Computed values

[SevenNet-l3i5 (machine-learned potential)] In4CuCo2Ti4 (space group P2/m, #10): mean atomic volume = 17.5 Å3/atom
[DFT (PBEsol)] BiCd2AcO6 (space group R3, #146), under biaxial strain of -3.6% in the (0001) plane, other dimensions fixed: calculated Eg^dir = 0.944 eV
[optB88-vdW] CoTa (space group Pm-3m, #221) (remark: not the ground state): density of states N(E) averaged over approximately EF ± 0.2 eV = 1.177 states/eV per atom, Fermi-surface average of vF = 2.525 10⁵ m/s, near-EF spin polarization = -8.46 %, maximum site-projected spin moment = 1.358 μ_B
[MS1] Sb4SSe5 (space group C2/m, #12): calculated VBM–CBM gap = 0.00 eV
[DFT (PBEsol)] Co3Ir3W2 (space group P-6m2, #187), (11-20)-plane biaxial strain: -0.75%: ε⊥ (normal to the (11-20) plane) = 0.555 %
[TPSS] GaSc3 (space group I4/mmm, #139) (remark: doubtful: it includes the strain energy of another functional's geometry): ΔEf = -0.29 eV per atom
[HSE12s] Pd6TaSb (space group P4/mmm, #123): calculated VBM–CBM gap = 0.00 eV
[GLLB-SC] Ti4Pb2O9F2 (space group C2/m, #12), (010)-plane biaxial strain: +1%: harmonic average of the effective mass of holes over crystal directions = 2.450 m_e
[HSE06+D3(BJ)] 1T-vanadium(IV) sulfide (space group P-3m1, #164), under an applied pressure of 6 GPa: calculated VBM–CBM gap = 0.00 eV
[HSEsol] In3Os (space group P42/mnm, #136): CBM effective mass = 0.49 m_e
[DFT-LDA] As3SeS2Cl3 (space group P1, #1), P1-ordered, unlike-pair fraction 33% (remark: doubtful: it includes the strain energy of another functional's geometry): ΔEf = -0.53 eV per atom
[PET-OMAD-S (machine-learned potential)] V3Mo4 (space group R-3): ΔEf = -0.12 eV per atom